When Re2ScBa4O12 (R-3m) is calculated with DFT (r2SCAN), the mean spins with what they induce (Re) is 0.49 μB.

When AlMnSm3S7 (P63) is calculated with DFT (r2SCAN), the mean spins with what they induce (Mn) is 4.92 μB.

We ran r2SCAN+U on GaCoLi2F8 (Cmmm) and found that its mean spins with what they induce (Co) is 4 μB.

We ran r2SCAN+U on VTiY2O6 (P21/c) and found that its mean spins with what they induce (V) is 3 μB.